{"formula": "ReFeB", "sg": "Pnma", "xc": "r2SCAN", "net magnetic moment [μB per atom]": 0.00}
{"formula": "AgLuS2", "sg": "I41md", "xc": "r2SCAN", "volume [Å³ per atom]": 21.0}